Relaxed structures from a DFT study of the gas-phase protolysis SiClF2CH3 + HF → SiClF3 + CH4

They can include metastable forms and fragments. Learned potentials proposed many of the starting structures.

A free molecule (1 C, 1 Cl, 2 F, 3 H and 1 Si atoms, singlet), relaxed in ωB97X-D3(BJ):
8
pbc="F F F"
C -0.383 0.422 -0.838
H 0.303 1.206 -1.191
H -1.351 0.886 -0.596
H -0.534 -0.306 -1.65
Si 0.31 -0.412 0.64
F -0.659 -1.561 1.15
F 1.698 -1.104 0.302
Cl 0.616 0.869 2.182
